formula, symmetry, method, lattice constant a [Å], lattice constant c [Å], density [g/cm³], mean distance to the nearest neighbour [Å]
AlZn3Pd4, I4/mmm, r2SCAN, 4.383, 11.64, 9.633, 2.625